DFT results

We ran r²SCAN+rVV10 on monoclinic Na$_2$O$_2$·8H$_2$O (C2/c) and found that its electron density of states mass is 0.85 m_e, its effective density of conduction states at 300 K is 2e+19 per cm³, its distance to the next conduction band is 0.21 eV, its hole density of states mass is 41 m_e, its effective density of valence states at 300 K is 6.6e+21 per cm³ and its distance to the next valence band is 0.00 eV.
When Tb2Si2O7 (P-1) is calculated with r²SCAN, the electron density of states mass is 0.57 m_e, the effective density of conduction states at 300 K is 1.1e+19 per cm³, the distance to the next conduction band is 0.33 eV, the hole mass is 15 m_e, the hole density of states mass is 8.4 m_e and the effective density of valence states at 300 K is 6.1e+20 per cm³.
When tetragonal Li$_2$LaCeO$_2$Se$_2$ (P4mm) is calculated with r²SCAN, the electron density of states mass is 6.1 m_e, the effective density of conduction states at 300 K is 3.8e+20 per cm³, the distance to the next conduction band of its spin is 0.00 eV, the hole density of states mass is 15 m_e, the effective density of valence states at 300 K is 1.5e+21 per cm³ and the distance to the next valence band of its spin is 0.03 eV.
When cubic Cs$_4$SnGe$_3$Br$_{12}$ (Im-3m) is calculated with r²SCAN+rVV10, the electron density of states mass is 0.78 m_e, the effective density of conduction states at 300 K is 1.7e+19 per cm³, the distance to the next conduction band is 0.00 eV, the hole mass is 0.056 m_e, the hole density of states mass is 0.049 m_e and the effective density of valence states at 300 K is 2.7e+17 per cm³.
We ran r²SCAN+rVV10 on monoclinic Ba$_2$GeSb$_2$ (P2$_1$/c) and found that its electron density of states mass is 1.0 m_e, its effective density of conduction states at 300 K is 2.6e+19 per cm³, its distance to the next conduction band is 0.15 eV, its hole mass is 0.60 m_e, its hole density of states mass is 0.58 m_e and its effective density of valence states at 300 K is 1.1e+19 per cm³.
When tetragonal ZnIn$_2$Te$_4$ (I-4) is calculated with r²SCAN+rVV10, the electron density of states mass is 0.15 m_e, the effective density of conduction states at 300 K is 1.4e+18 per cm³, the distance to the next conduction band is 0.30 eV, the hole mass is 0.50 m_e, the hole density of states mass is 1.3 m_e and the effective density of valence states at 300 K is 3.6e+19 per cm³.
When CsRbPdF4 (Pmmm) is calculated with r²SCAN, the electron density of states mass is 7.4 m_e, the effective density of conduction states at 300 K is 5.1e+20 per cm³, the distance to the next conduction band is 3.12 eV, the hole mass is 2.3 m_e, the hole density of states mass is 9.0 m_e and the effective density of valence states at 300 K is 6.7e+20 per cm³.
We ran r²SCAN on Ho(SeO3)F (P21/c) and found that its electron density of states mass is 3.0 m_e, its effective density of conduction states at 300 K is 1.3e+20 per cm³, its distance to the next conduction band is 0.00 eV, its hole mass is 3.4 m_e, its hole density of states mass is 8.4 m_e and its effective density of valence states at 300 K is 6.1e+20 per cm³.
When Ca2BiCrO6 (P21/m) is calculated with r²SCAN+U, the electron density of states mass is 0.77 m_e, the effective density of conduction states at 300 K is 1.7e+19 per cm³, the distance to the next conduction band of its spin is 1.05 eV, the hole mass is 9.6 m_e, the hole density of states mass is 9.4 m_e and the effective density of valence states at 300 K is 7.3e+20 per cm³.
When rhombohedral GaCr(BO$_3$)$_2$ (R-3) is calculated with r²SCAN+U, the electron density of states mass is 15 m_e, the effective density of conduction states at 300 K is 1.5e+21 per cm³, the distance to the next conduction band of its spin is 0.01 eV, the distance to the conduction bottom of the other spin is 0.58 eV, the hole mass is 3.3 m_e and the hole density of states mass is 7.9 m_e.
We ran r²SCAN on tetragonal ZnBe$_3$O$_4$ (I-42m) and found that its electron density of states mass is 0.45 m_e, its effective density of conduction states at 300 K is 7.6e+18 per cm³, its distance to the next conduction band is 1.85 eV, its hole mass is 1.7 m_e, its hole density of states mass is 4.1 m_e and its effective density of valence states at 300 K is 2.1e+20 per cm³.
We ran r²SCAN on K4Pm3AcO8 (R-3m) and found that its electron density of states mass is 1.5 m_e, its effective density of conduction states at 300 K is 4.5e+19 per cm³, its distance to the next conduction band is 0.00 eV, its hole mass is 1.7 m_e, its hole density of states mass is 3.1 m_e and its effective density of valence states at 300 K is 1.4e+20 per cm³.
When rhombohedral Cd$_2$Pt$_3$O$_8$ (R-3m) is calculated with r²SCAN, the electron density of states mass is 3.8 m_e, the effective density of conduction states at 300 K is 1.9e+20 per cm³, the distance to the next conduction band is 0.29 eV, the hole mass is 6.2 m_e, the hole density of states mass is 16 m_e and the effective density of valence states at 300 K is 1.5e+21 per cm³.
We ran r²SCAN on orthorhombic IrPSe (Pmn2$_1$) and found that its electron density of states mass is 1.3 m_e, its effective density of conduction states at 300 K is 3.5e+19 per cm³, its distance to the next conduction band is 0.00 eV, its hole mass is 0.38 m_e, its hole density of states mass is 0.65 m_e and its effective density of valence states at 300 K is 1.3e+19 per cm³.
When KPO2NH (R-3) is calculated with r²SCAN, the electron density of states mass is 0.51 m_e, the effective density of conduction states at 300 K is 9.3e+18 per cm³, the distance to the next conduction band is 1.23 eV, the hole mass is 29 m_e, the hole density of states mass is 24 m_e and the effective density of valence states at 300 K is 3e+21 per cm³.
We ran r²SCAN+rVV10 on monoclinic KRaTaS$_4$ (P2$_1$/m) and found that its electron density of states mass is 1.6 m_e, its effective density of conduction states at 300 K is 5.1e+19 per cm³, its distance to the next conduction band is 0.32 eV, its hole mass is 1.6 m_e, its hole density of states mass is 3.8 m_e and its effective density of valence states at 300 K is 1.9e+20 per cm³.